HSE06 run on BSCl [P21/c] finished: calculated band gap = 4.82 eV